AgYS₂ (Fd-3m)
functional: r2SCAN
static dielectric constant: 33.8

Pb₂Li₂Te₃ (R-3m)
functional: r2SCAN+rVV10
static dielectric constant: 51.4

PbI2 (P21/c)
functional: r2SCAN+rVV10
static dielectric constant: 26.2
measured: PbI2 (P-3m1): static permittivity = 20.8 (at 0.5 to 1 MHz)

NaSnP (R3m)
functional: r2SCAN
static dielectric constant: 13.9

Nd₂Ti₂O₇ (neodymium dititanate) (P2₁)
functional: PBEsol
static dielectric constant: 37.4
measured: static permittivity = 36.5 ((110) layered perovskite, at microwave frequency)

Cs2PdCl4 (P4/mmm)
functional: r2SCAN+rVV10
static dielectric constant: 4.4

Ba2B3S6Br (P-1)
functional: HSE06
static dielectric constant: 8.1

marcasite-type ruthenium ditelluride
functional: r2SCAN
static dielectric constant: 24.0

CsLiMoO₄ (cesium lithium molybdate) (I-4)
functional: r2SCAN+rVV10
static dielectric constant: 5.4

Cu₃HoCl₆ (P31m)
functional: r2SCAN
static dielectric constant: 6.6

GaCuBr₄ (P-42c)
functional: r2SCAN
static dielectric constant: 5.4

BaSrNBr (R-3m)
functional: r2SCAN+rVV10
static dielectric constant: 18.4

TaCsB₂O₆ (Pmn2₁)
functional: r2SCAN
static dielectric constant: 14.1

ZrYbO₃ (R3c)
functional: r2SCAN
static dielectric constant: 24.9

WP₂H (R-3m)
functional: r2SCAN+rVV10
static dielectric constant: 17.9

AgBiS₂ (silver bismuth sulfide) (R-3m)
functional: r2SCAN
static dielectric constant: 90.8

Ca2CdAs2 (Cmc21)
functional: r2SCAN+rVV10
static dielectric constant: 17.0

claudetite (As2O3) (P21/c)
functional: r2SCAN+D4
static dielectric constant: 7.1
measured: As2O3 (senarmontite type, Fd-3m): static permittivity = 3.3

NbTiO₃N (P-1)
functional: r2SCAN
static dielectric constant: 30.7

GaNaCs₂P₂ (Ibam)
functional: r2SCAN
static dielectric constant: 11.1

Mg(SCN)2 (C2/m)
functional: r2SCAN
static dielectric constant: 5.6

DySI (Pmmn)
functional: r2SCAN+D4
static dielectric constant: 8.9

CsBaI3 (P4/nmm)
functional: r2SCAN+rVV10
static dielectric constant: 7.9

Cd(NO3)Br (Pna21)
functional: r2SCAN+rVV10
static dielectric constant: 7.1